Computed values

CHNH adsorbed on Ru(10-11) by rev-vdW-DF2 -> net adsorbate charge (Bader partitioning of the electron density) -0.56 e, work function shift on adsorption at 1 adsorbate per 0.93 nm² -0.55 eV, ω_max of the adsorbate (harmonic) 3362 cm⁻¹
Mo(CH₃C(O)CHC(CH₂)O)* on Mo(321) by rev-vdW-DF2 -> net adsorbate charge (Bader partitioning of the electron density) -1.64 e, work function shift on adsorption at 1 adsorbate per 1.11 nm² -0.15 eV, ω_max of the adsorbate (harmonic) 3027 cm⁻¹